[r²SCAN+rVV10] film of CaO(100) [Fm-3m] on Lu2SiO5(20-1) [C2/c]: ideal work of separation (W_sep) = 0.884 J m-2, minimum atom–atom distance between film and substrate = 2.18 Å, interface dipole potential step ΔV = -1.56 eV
[r²SCAN+rVV10] film of K2Se(111) [Fm-3m] on Sr2Ge(010) [Pnma], lattice match 2: ideal work of separation (W_sep) = 0.414 J m-2, minimum atom–atom distance between film and substrate = 3.05 Å, interface dipole potential step ΔV = -2.09 eV
[r²SCAN+rVV10] film of TiTe2(0001) [P-3m1] on Mg3Sb2(0001) [P-3m1] (remark: this method failed a lab check: work of separation): ideal work of separation (W_sep) = 0.564 J m-2
[r²SCAN+rVV10] film of Zn2PN3(100) [Cmc21] on CuInSe2(101) [I-42d]: ideal work of separation (W_sep) = 0.653 J m-2, minimum atom–atom distance between film and substrate = 1.87 Å, interface dipole potential step ΔV = -0.609 eV
[r²SCAN+rVV10] film of Al2O3(100) [C2/m] on AlInN2(100) [Pmc21] [wurtzite (11-20)]: ideal work of separation (W_sep) = 0.899 J m-2, minimum atom–atom distance between film and substrate = 1.97 Å, interface dipole potential step ΔV = -0.982 eV
[r²SCAN+rVV10] Pm-3m RuAl(100) on Pmmn Ag3Sn(100): ideal work of separation (W_sep) = 3.42 J m-2, minimum atom–atom distance between film and substrate = 2.68 Å, work function of the film minus that of the substrate = -0.183 eV
[r²SCAN+rVV10] Fm-3m Au(111) on I4/mmm Y2BiO2(103): ideal work of separation (W_sep) = 1.45 J m-2, minimum atom–atom distance between film and substrate = 2.53 Å, work function of the film minus that of the substrate = 1.51 eV
[r²SCAN+rVV10] film of NaBr(100) [Fm-3m] on TlBiS2(0001) [R-3m], lattice match 2: ideal work of separation (W_sep) = 0.162 J m-2, minimum atom–atom distance between film and substrate = 3.18 Å, interface dipole potential step ΔV = -0.183 eV
[r²SCAN+rVV10] film of Al(111) [Fm-3m] on RbLuS2(10-14) [R-3m] (remark: this method failed a lab check: work of separation): ideal work of separation (W_sep) = 0.567 J m-2
[r²SCAN+rVV10] I-43d Y2C3(100) on Fm-3m CaSe(100) (remark: this method failed a lab check: work of separation): ideal work of separation (W_sep) = 0.814 J m-2
[r²SCAN+rVV10] film of CdCl2(0001) [R-3m] on InPO4(010) [Cmcm]: ideal work of separation (W_sep) = 0.340 J m-2, minimum atom–atom distance between film and substrate = 2.23 Å, interface dipole potential step ΔV = 0.0705 eV
[r²SCAN+rVV10] Pnma PtSi(100) on P63mc AlN(0001)A, fit 2 (remark: this method failed a lab check: work of separation): ideal work of separation (W_sep) = 4.07 J m-2